Simulation summary

compound, symmetry, case, theory, remark, result
rhombohedral ordered LiTa₀.₅Nb₀.₅S₃, #146, -, PET-OMat-S (machine-learned potential), -, lowest optical phonon frequency at Γ (imaginary shown as negative) 73.25 cm-1
tetragonal lanthanum lutetium aluminum oxide LaLuAl₂O₆, #121, -, WC, doubtful: it includes the strain energy of another functional's geometry, heat of formation -3.32 eV/atom
monoclinic ordered Al₀.₂Ga₀.₈P₀.₂As₀.₈, #8, -, GGA-PBE, -, heat of formation -0.38 eV/atom
monoclinic lithium bismuth niobium oxide LiBi₂NbO₆, #6, +2% equibiaxial strain in (010), GGA-PBE, -, theoretical minimum direct band gap 2.706 eV
Ba2Fe2OS2F2, I4/mmm, -, GGA-PBEsol, "doubtful: the average over energy may be far from the value at the Fermi level itself, and can even change the other way", electronic DOS in a window of about ±0.2 eV centered on the Fermi energy 0.452 states/eV per atom; spin polarisation of the electronic states near the Fermi level -41.59 %
orthorhombic potassium titanium molybdenum oxide K₂TiMoO₆, #38, -, GGA-PBEsol, doubtful, hole effective mass (harmonic mean over directions) 1.801 m_e
tetragonal lutetium tantalate, #115, under 3 GPa, HSE06@PBE, -, theoretical minimum direct band gap 5.157 eV
rhombohedral yttrium orthoaluminate, #167, under 2 GPa, HSE06@PBE, -, theoretical band gap E_g 7.06 eV